DFT results

Q: What does r2SCAN's bands fitted to HSE06's (with spin-orbit coupling) give for Hf3Ni3Sb4 in I-43d (temperature: 300, bands: hse06, carriers: electrons, doping: 19)?
A: The electronic band gap used (HSE06 hybrid functional, spin-orbit effects included) is 0.70 eV.

Task: estimate the r2SCAN+rVV10 result for Se2S in C2.
Answer: bulk modulus B 19 GPa

Task: estimate the r2SCAN result for (NH4)4NbW3O12 in I-4m2.
Answer: shear modulus G 127 GPa and Young's modulus E 318 GPa

Task: estimate the r2SCAN+D4 result for Zr2CI2 in R-3m.
Answer: E_form -1.06 eV per atom

Task: estimate the Boltzmann equation in PET-MAD, on a structure that the potential relaxed and DFT didn't result for beryllium silicon nitride in P-4m2 (temperature: 300, grain: 20).
Answer: proportion of lattice thermal conductivity due to interband phonon tunnelling at 300 K (Boltzmann transport, machine-learned interatomic potential) 0.03 %, relative contribution of four-phonon processes to the scattering of heat-carrying modes at 300 K, from the Boltzmann transport equation with a machine-learned potential 2.4 %, phonon mean-free-path at a normalised accumulated thermal conductivity of 0.5 at 300 K (Peierls–Boltzmann equation, ML interatomic potential) 138.8 nm, a-axis lattice thermal conductivity at 300 K (BTE, machine-learned potential) 291.13 W/(m·K), BTE-calculated LTC along the b axis at 300 K using a machine-learning force field (MLFF) 291.13 W/(m·K) and lattice thermal conductivity κL in the c direction at 300 K from the phonon BTE with a machine learning interatomic potential 156.71 W/(m·K)

Task: estimate the r2SCAN result for cubic SrTaO3.
Answer: shear modulus G 88 GPa and Young's modulus E 231 GPa

Q: What does r2SCAN give for Na4Li2GeSbS2 in P4_2/mcm?
A: The minimum plasma energy over polarizations is 0.07 eV, the ωp,mid/ωp,max (principal values) is 1, the flat-surface absorptance averaged over the solar spectrum is 52 %, the visible light transmittance of a film 10 nm thick is 71 %, the −ε1/ε2 at 633 nm is 0.47 and the reflectivity at 633 nm is 49 %.

Task: estimate the r2SCAN result for a (010) slab of hafnium titanate in C2/c.
Answer: surface energy 0.77 J m-2

Q: What does fully quasi-harmonic phonons in HSE06 (with r2SCAN's k-mesh correction) give for B3O3N in R32?
A: The full-QHA orientation-averaged linear expansion coefficient αL at 300 K with the HSE06 hybrid functional is 13.6 ×10⁻⁶ K⁻¹.

Task: estimate the HSE06 with spin-orbit coupling result for NaPbAt3 in Imm2.
Answer: overall uniaxial spin fraction at the conduction band minimum in HSE06 98 %, valence-band-edge valley splitting calculated with HSE06 91 meV and direct–fundamental bandgap difference ΔEg in HSE06 with SOC 0.19 eV

Task: estimate the r2SCAN+rVV10 result for a (1-24) slab of AgMoOF5 in P-1 (remark: perhaps lowered by a distortion).
Answer: surface energy 0.25 J m-2

Q: What does Boltzmann equation in r2SCAN+U give for Nd3Ni2TaO9 in P21/c?
A: The coherence fraction κC/κL at 300 K (r2SCAN+U, BTE) is 20.81 % and the mean relative phonon linewidth at 300 K (r2SCAN+U) is 2.6 %.

Task: estimate the r2SCAN+rVV10 result for the (322) surface of Be2B3C2N7 in P1.
Answer: surface energy 2.69 J m-2

Q: What does r2SCAN+rVV10 give for LuScBr4Cl2 in C2/m (temperature: 300)?
A: The κL along the highest-κ direction at 300 K (r2SCAN, BTE) is 4.01 W/(m·K), the isotropic average of the lattice thermal conductivity tensor at 300 K without isotopic disorder (phonon Boltzmann equation, r2SCAN meta-GGA) is 2.00 W/(m·K), the four-phonon scattering fraction for heat-carrying modes at 300 K from the Boltzmann transport equation with r2SCAN is 15.5 %, the phonon mean free path at 50% cumulative lattice thermal conductivity at 300 K (BTE, r2SCAN) is 15.7 nm, the lattice thermal conductivity along the a axis at 300 K from the Boltzmann transport equation with r2SCAN is 0.71 W/(m·K) and the lattice thermal conductivity along the b axis at 300 K (BTE, r2SCAN) is 4.01 W/(m·K).

Task: estimate the r2SCAN result for the (10-11) surface of CoGa4 in R-3m (no spin).
Answer: vacuum work function 4.41 eV

Q: What does Meep, on r2SCAN with the gap of HSE06 give for sodium dimolybdate in Cmce?
A: The wire-grid PER at 193 nm is 34.3 dB and the optical transmission through the wire-grid polarizer (WGP) at 193 nm is 26 %.

Task: estimate the r2SCAN+rVV10 result for the (0001) surface of Be2(NH3)B4N4F4 in R3.
Answer: surface energy 0.20 J m-2

Q: What does r2SCAN give for HfTa2Sn in P42/mmc?
A: The theoretical band gap is 0.00 eV.

Task: estimate the PBEsol result for KMgPO4 in P63.
Answer: e33,max 0.63 C/m2, maximum longitudinal piezoelectric strain coefficient 11.9 pC/N, maximum longitudinal piezoelectric voltage coefficient 169.1 mV m/N, largest shear component of the piezoelectric tensor dij 11.1 pC/N, piezoelectric d coefficient for hydrostatic loading 8.2 pC/N and highest piezoelectric coupling k² for thickness-longitudinal vibration 9.6 %

Q: What does r2SCAN+rVV10 give for matlockite-type calcium fluorobromide?
A: The magnetization M is 0.00 μB/atom.

Q: What does r2SCAN+DMFT at 600 K with a fixed double counting, paramagnetic, with an assumed rate for phonons give for Zr2Co6B in Fm-3m (remark: with mostly assumed scattering)?
A: The ρ(T = 600 K) calculated within DMFT is 50 μΩ·cm.

Task: estimate the HSE06 result for MgWC2 in P6_3/mmc (spin polarisation off).
Answer: calculated density 8.60 g/cm³

Task: estimate the HSE06 result for SiB2O5 in Pbam.
Answer: theoretical direct gap Eg^dir 8.38 eV

Task: estimate the r2SCAN result for a (01-12) slab of In3GaO6 in R3.
Answer: surface energy 1.35 J m-2